Computed values

The reaction Cu(hfac)(PMe3)* → Cu(hfac)(PMe3)(g) at the added Cu atom (originally bonded to 3 Cu) on Cu(111) + adatom (1.37 nm² surface cell) was studied in r2SCAN+rVV10 (remark: not checked against measurements; a state may be metastable), where its ΔE_des of the etch product equals 2.10 eV. Within r2SCAN ΔSCF on r2SCAN+rVV10 geometries, a C atom (in CH3Zn; bonded to 3 H and Zn) of reacted ZnMe2 (split into CH3Zn (on Ru) and CH3 (on Ru)) on bare Ru(0001) (coverage 0.99 per nm²) (remark: its lab check passed, but had no case like this; other products may be lower; a charge-transfer final state, so the main line may lie higher) is found to have a C 1s core-level binding energy relative to E_F (calibrated against one experimental peak) of 282.81 eV. The reaction [C6H4N3]* + Mo(CO)6 → [C6H4N3]Mo(CO)5* + CO at a full inhibitor layer of benzotriazole (bound by benzotriazole + OH* → C6H4N3* + H2O; 3.6 per nm²) on amorphous Al2O3 with 7.2 OH per nm² (1.11 nm² cell, gas at 10 Pa) was studied in transition-state theory on ωB97M-V//r2SCAN+rVV10 (remark: not checked against measurements; one patch of a glass that a learned potential made; the slab has a lower form; with estimated vibrations), where its log10 of the net rate per site in s⁻¹ at 150 °C, ignoring competing reactions equals -13.1, its log10 of the net rate per site in s⁻¹ at 250 °C, ignoring competing reactions equals -10.6 and its log10 of the net rate per site in s⁻¹ at 350 °C, ignoring competing reactions equals -8.9. SiH3(NiPr2) adsorbed on bare monoclinic HfO2(-111) (coverage 0.76 per nm², intact) was studied in RPBE-D3//r2SCAN+rVV10 (remark: not checked against measurements; at best metastable, as a reacted form is lower in r2SCAN+rVV10), where its adsorbate binding energy E_b (more negative = stronger binding) equals -0.89 eV. Within scalar-relativistic CCSD(T), a neutral V atom interacting with a neutral I atom in vacuum (state: lowest found, energy reference: free atoms) (remark: not checked against measurements; less sure, as one determinant describes the pair poorly) is found to have an interaction energy at a separation of 2.2 Å of -1.996 eV. The reaction Ru(chd)(CO)3 → Ru(chd)(CO)2* + CO (Ru(chd)(CO)3 = tricarbonyl(1,3-cyclohexadiene)ruthenium) at a full inhibitor layer of acetic acid (bound by AcOH + OH* → C2H3O2* + H2O; 3.4 per nm²), less one molecule per cell, on amorphous SiO2 with 4.1 OH per 100 Å² of surface (surface cell area 1.45 nm², p = 10 Pa) was studied in transition-state theory on HSE06-D3(BJ)//r2SCAN+rVV10 (remark: not checked against measurements; one patch of a glass that a learned potential made; the slab has a lower form; with estimated vibrations), where its log10 of the net rate per site in s⁻¹ at 150 °C, ignoring competing reactions equals -11.5, its log10 of the net rate per site in s⁻¹ at 250 °C, ignoring competing reactions equals -9.3 and its log10 of the net rate per site in s⁻¹ at 350 °C, ignoring competing reactions equals -7.8. The O_i-H_i associate in ZnGaInO4 (space group P2/m, monoclinic) (Ga and Zn ordered in rows, charge 0, spin 1/2, about C1 symmetry, nucleus: Zn with 5 O at 1.96 to 2.05 Å, 2.05 Å from the atom with the most spin) was studied in r2SCAN on HSE06 geometries (remark: this charge is never the stable one; the isotropic part lacks core polarization), where its isotropic hyperfine coupling constant of ⁶⁷Zn equals -18.8 MHz and its ⁶⁷Zn anisotropic hyperfine constant b (A∥ = a + 2b) equals 1.29 MHz. The reaction MoCp2H2 → C10H11Mo* + H* (by C-H scission; MoCp2H2 = bis(cyclopentadienyl)dihydridomolybdenum) at a full inhibitor layer of acetylacetone (enol) (bound by Hacac → C5H7O2* + ½ H2; 3.3 per nm²) on clean (110) facet of Mo (1.54 nm² supercell) was studied in rev-vdW-DF2//r2SCAN+rVV10 (remark: not checked against measurements; a higher saddle may lie on the way), where its transition-state energy relative to the separated reactants equals 3.31 eV, its activation barrier from the adsorbed state equals 3.84 eV and its increase in TS energy caused by the inhibitor, relative to the uninhibited surface, each at its best site equals 6.07 eV. gaseous SO2H2⁻ (doublet, anion of: dihydridodioxosulfur) was studied in ωB97X-D3(BJ) (remark: the ion is at best metastable), where its ZPVE equals 0.567 eV, its harmonic wavenumber of the lowest-frequency vibration equals 432 cm⁻¹ and its ω_max (harmonic) equals 1614 cm⁻¹. Within PBEsol on rescaled r2SCAN geometries, a freestanding 1.11 nm (111) film of Ir (space group Fm-3m, cubic) (conduction along [1-21] at 300 K, 5 atomic planes thick) (remark: not checked against measurements) is found to have a width-normalised ballistic conductance for a chemical potential shift of -0.2 eV of 26.3 G₀/nm, a width-normalised ballistic conductance for a chemical potential shift of -0.1 eV of 27.1 G₀/nm, a width-normalised ballistic conductance for a chemical potential shift of +0.1 eV of 25.0 G₀/nm and a width-normalised ballistic conductance for a chemical potential shift of +0.2 eV of 23.4 G₀/nm. The etch step (*Ge)(*Si)SiF2 + HF(g) → (*Ge)SiF3 + *SiH (HF breaking the Si-Si back bond; once the site has reacted with 1 F2; Ge in place of one of the site's Si neighbours) on F/Si(100)-(2×1) with F-Si-Si-F dimers (1.18 nm² surface cell) was studied in rev-vdW-DF2//r2SCAN+rVV10 (remark: r2SCAN+rVV10 missed its lab check on barriers), where its activation energy from the adsorbed state equals 1.34 eV, its transition-state energy relative to the separated reactants equals 1.04 eV, its reverse activation energy equals 2.16 eV and its effective barrier (largest energy rise from an earlier to a later state along the pathway) equals 1.34 eV. the second intermediate in the aqueous cleavage of the Si-N bond of Si(NHSiH3)2F-NHSiH3 (a cluster model of silicon nitride) by two HF (3 further explicit waters, etchant at 1 mol/L, its parts already together, associative path; at this point: adduct) was studied in B3LYP-D4/C-PCM, where its distance between the central Si and the leaving N equals 1.879 angstrom. ZnPt5As (space group P4/mmm, tetragonal) (r2SCAN-relaxed structure) was studied in r2SCAN + SOC, where its ⟨v_F⟩ equals 4.74 ×10⁵ m/s. the gas-phase reaction Sr(C5Me5)2 + NH3 → Sr(C5Me5)(NH2) + C5Me5H was studied in PBE0-D3(BJ) (remark: not checked against measurements), where its 298 K reaction enthalpy equals 135.4 kJ mol⁻¹ and its reaction entropy at 298 K and 1 bar equals 59 J/(mol K). Within optB88-vdW//rev-vdW-DF2, CH3OH adsorbed on Si-terminated tetragonal MoSi2(112) (remark: the same calculation in rev-vdW-DF2 missed its lab check) is found to have an adsorption energy ΔE_ads (exothermic negative) of -0.70 eV and a formation energy relative to CH4(g), H2O(g) and H2(g) of 0.45 eV. an extra Mo atom in amorphous Ta4N (relaxed from the largest voids, mean over sites) was studied in PBEsol on r2SCAN geometries (remark: the same calculation in r2SCAN missed its lab check; a learned potential made the glass; other atoms move most in some hops; single hops understate the barrier to diffusion), where its minimum single-hop barrier equals 1.96 eV and its solution energy at the saddle point of the lowest-barrier hop, relative to bulk Mo equals 2.31 eV. Within ωB97M-V/SMD//B3LYP-D4, Si–N bond cleavage in Si(OH)3-NHCH3 (a cluster model of SiCN) by HF in aqueous solution (3 extra explicit H2O, [etchant] = 1 M, associative pathway) (remark: this method missed its lab check; ωB97M-V's Si-N barriers are far below those from measured etch rates) is found to have a ΔG‡ at 25 °C (maximum rise in G from the reactants or any prior minimum) of 21.0 kJ mol⁻¹ and a log10 of the per-bond transition state theory rate in s⁻¹ at 25 °C in 1 M etchant of 9.1. Within r2SCAN ΔSCF on r2SCAN+rVV10 geometries, a C atom (bonded to 3 H and Si; one of 3 alike) of intact adsorbed trimethyl(pyrrolidino)silane on clean TiN(100) (adsorbed at a surface density of 0.86 × 10¹⁴ per cm²) (remark: its lab check passed, but had no case like this; the hole is probably overscreened in this small cell) is found to have a C 1s core-level binding energy relative to E_F (calibrated against one experimental peak) of 285.68 eV. A Ga_Cu center in Al2Cu (space group I4/mcm, tetragonal) (chemical-potential range limited by precipitation of the pure elements or by vacancies forming spontaneously, without other compounds as competing phases) was studied in r2SCAN (remark: not checked against measurements), where its defect formation energy of dissolved Ga, Cu-rich chemical potentials, bulk Ga reference equals 0.81 eV and its defect formation energy of dissolved Ga, Al-rich chemical potentials, bulk Ga reference equals 0.33 eV. The reaction Si-F + H2 → Si-H + HF of one molecule with one Si-F bond in F-doped silicon oxide (SiOF) with 7 at.% F (amorphous Si36F8O68 model) (single 1.58 Å bond chosen as typical, d(Si–F) = 1.58 Å and d(Si–O) = 1.60, 1.61, 1.61 Å at the attacked Si, leaving F coordinated to 1 Si) was studied in transition-state theory on r2SCAN+rVV10 (remark: not checked against measurements; the glass is a bond-switching model; may be several orders of magnitude too high; no tunnelling or back reaction), where its intrinsic rate constant at 25 °C with the molecule in place at the bond (log10 of the value in s⁻¹) equals -35.2 and its log₁₀ k_eff (effective rate per bond in s⁻¹, equilibrium with 1 bar gas, 25 °C) equals -37.8. PH adsorbed on Al/Ir-terminated IrAl(110) was studied in rev-vdW-DF2, where its closest P(ads)–Ir(surf) contact equals 2.40 angstrom, its closest P(ads)–Al(surf) contact equals 2.57 angstrom, its closest H(ads)–Al(surf) contact equals 2.00 angstrom and its intra-adsorbate P–H bond length equals 1.49 angstrom. an m-Hf0.5Zr0.5O2 (111) slab in vacuum (P21/c, 5 cation layers) (Hf and Zr occupying alternate planes, relaxed in-plane cell vectors, as-cleaved areas used, adsorbate-free) was studied in r2SCAN+rVV10 (remark: not checked against measurements), where its mean cation–O bond length for 2-coordinate O at the surface equals 1.99 angstrom, its average Bader charge of surface O_2c equals -1.25 e, its mean cation–O bond length for 3-coordinate O at the surface equals 2.14 angstrom, its average Bader charge of surface O_3c equals -1.33 e, its mean cation–O bond length for 4-coordinate O at the surface equals 2.20 angstrom and its average Bader charge of surface O_4c equals -1.35 e. F atom loss from gaseous NbO2F to form NbO2 was studied in B2GP-PLYP-D3(BJ)//ωB97X-D3(BJ) (remark: not checked against measurements), where its bond dissociation energy at 0 K equals 6.00 eV. The reaction Zr(NMe2)4 → Zr(NMe2)3* + NMe2* (Zr(NMe2)4 = tetrakis(dimethylamido)zirconium) on bare W(110) (1.13 nm² cell) was studied in RPBE//r2SCAN+rVV10 (remark: r2SCAN+rVV10 missed its lab check on barriers; a higher saddle may lie on the way; crowded by its periodic images), where its activation barrier from the adsorbed state equals 0.31 eV and its transition-state energy relative to the separated reactants equals 0.00 eV.